DFT results

Task: estimate the HISS result for near-interface V_O, monoclinic ZrO2(001) on amorphous SiO2 (0.5 Å into the monoclinic ZrO2 from interface 2, at a site bonded to 1 Si + 2 Zr) (remark: one site in one model; a metastable level in HSE06; a nearby site is lower; a lower state of another sort isn't counted; the same calculation in HSE06 missed its lab check).
Answer: thermodynamic transition level ε(+2/+1) referenced to the valence band maximum of monoclinic ZrO2 5.37 eV